When a layer of adsorbed CH₃O on silicon-terminated Mo₃Si (110) (supercell area of 1.35 nm²) is calculated with RPBE//rev-vdW-DF2 (remark: not checked against measurements), the mean formation energy per adsorbate (0.7 per nm², against CH4(g), H2O(g) and H2(g)) is 0.79 eV, the mean formation energy per adsorbate (3.0 per nm², against CH4(g), H2O(g) and H2(g)) is 0.91 eV, the mean formation energy per adsorbate (5.9 per nm², against CH4(g), H2O(g) and H2(g)) is 0.98 eV, the mean formation energy per adsorbate (7.4 per nm², against CH4(g), H2O(g) and H2(g)) is 1.01 eV, the mean formation energy per adsorbate (8.9 per nm², against CH4(g), H2O(g) and H2(g)) is 1.24 eV and the mean formation energy per adsorbate (9.6 per nm², against CH4(g), H2O(g) and H2(g)) is 1.41 eV. When an adlayer of CN on Al/Co-terminated CoAl(110) (0.91 nm² cell) is calculated with r²SCAN+rVV10//rev-vdW-DF2 (remark: not checked against measurements; the slab's lower magnetic state isn't used), the mean formation energy per adsorbate (1.1 per nm², against CH4(g), NH3(g) and H2(g)) is 1.74 eV, the mean formation energy per adsorbate (2.2 per nm², against CH4(g), NH3(g) and H2(g)) is 1.70 eV, the mean formation energy per adsorbate (3.3 per nm², against CH4(g), NH3(g) and H2(g)) is 1.68 eV, the mean formation energy per adsorbate (4.4 per nm², against CH4(g), NH3(g) and H2(g)) is 1.63 eV and the mean formation energy per adsorbate (5.5 per nm², against CH4(g), NH3(g) and H2(g)) is 1.83 eV. When an adlayer of atomic H on Co/Si-terminated CoSi(100) (1.17 nm² cell) is calculated with RPBE//rev-vdW-DF2 (remark: not checked against measurements; the surface itself rearranges), the mean formation energy per adsorbate (23.9 per nm², against H2(g)) is 0.12 eV. When surface-bound CH₃O on the (111) facet of nickel (supercell area of 0.85 nm²) is calculated with RPBE//rev-vdW-DF2 (remark: not checked against measurements), the mean formation energy per adsorbate (9.4 per nm², against CH4(g), H2O(g) and H2(g)) is 2.06 eV and the mean formation energy per adsorbate (10.6 per nm², against CH4(g), H2O(g) and H2(g)) is 2.30 eV. We ran optB88-vdW//rev-vdW-DF2 on an adlayer of NiCp on Al/Ni-terminated NiAl(110) (1.64 nm² cell) (remark: not checked against measurements) and found that its mean formation energy per adsorbate (4.3 per nm², against Ni(s), CH4(g) and H2(g)) is 5.44 eV. We ran rev-vdW-DF2 on a layer of adsorbed NH₂ on silicon-terminated Mo₅Si₃ (110) (supercell area of 1.01 nm²) (remark: not checked against measurements; the surface itself rearranges) and found that its mean formation energy per adsorbate (9.9 per nm², against NH3(g) and H2(g)) is -0.46 eV, its mean formation energy per adsorbate (11.9 per nm², against NH3(g) and H2(g)) is -0.35 eV, its mean formation energy per adsorbate (13.9 per nm², against NH3(g) and H2(g)) is -0.18 eV and its mean formation energy per adsorbate (15.9 per nm², against NH3(g) and H2(g)) is 0.09 eV. We ran rev-vdW-DF2 on CH₃C adlayer on the Al/Ir-terminated IrAl(110) surface (supercell area of 1.02 nm²) (remark: not checked against measurements; at best metastable in rev-vdW-DF2; a forced packing, past saturation) and found that its mean formation energy per adsorbate (11.7 per nm², against CH4(g) and H2(g)) is 3.14 eV. When NH₂ adlayer on the Al/Rh-terminated RhAl(110) surface (supercell area of 1.01 nm²) is calculated with r²SCAN+rVV10//rev-vdW-DF2 (remark: not checked against measurements; the surface itself rearranges; at best metastable in rev-vdW-DF2; a forced packing, past saturation), the mean formation energy per adsorbate (15.8 per nm², against NH3(g) and H2(g)) is 0.41 eV. When CH₂CHCH₂-covered Ni-terminated δ-Ni₂Si(100), indexed with b < a < c (supercell area of 1.05 nm²) is calculated with rev-vdW-DF2 (remark: not checked against measurements), the mean formation energy per adsorbate (1.0 per nm², against CH4(g) and H2(g)) is 1.95 eV, the mean formation energy per adsorbate (1.9 per nm², against CH4(g) and H2(g)) is 1.97 eV, the mean formation energy per adsorbate (2.9 per nm², against CH4(g) and H2(g)) is 2.00 eV, the mean formation energy per adsorbate (3.8 per nm², against CH4(g) and H2(g)) is 2.11 eV, the mean formation energy per adsorbate (4.8 per nm², against CH4(g) and H2(g)) is 2.46 eV and the mean formation energy per adsorbate (5.7 per nm², against CH4(g) and H2(g)) is 2.78 eV. We ran rev-vdW-DF2 on atomic bromine adsorbed as a layer on Si-terminated TaSi₂(101̄2) (supercell area of 1.53 nm²) (remark: not checked against measurements) and found that its mean formation energy per adsorbate (0.7 per nm², against Br2(g)) is -1.92 eV, its mean formation energy per adsorbate (2.6 per nm², against Br2(g)) is -1.93 eV, its mean formation energy per adsorbate (3.9 per nm², against Br2(g)) is -1.90 eV, its mean formation energy per adsorbate (5.2 per nm², against Br2(g)) is -1.89 eV and its mean formation energy per adsorbate (6.5 per nm², against Br2(g)) is -1.80 eV. When the CHC(ads) layer on hex-MoSi₂(101̄1) (Si-term.) (supercell area of 1.07 nm²) is calculated with r²SCAN+rVV10//rev-vdW-DF2 (remark: not checked against measurements; lies above a mixture of thinner and denser layers in rev-vdW-DF2), the mean formation energy per adsorbate (5.6 per nm², against CH4(g) and H2(g)) is 3.22 eV. We ran RPBE//rev-vdW-DF2 on an adlayer of NH on Al-terminated γ-TiAl(110) (1.37 nm² cell) (remark: not checked against measurements; the surface itself rearranges; lies above a mixture of thinner and denser layers in rev-vdW-DF2) and found that its mean formation energy per adsorbate (11.0 per nm², against NH3(g) and H2(g)) is -0.35 eV.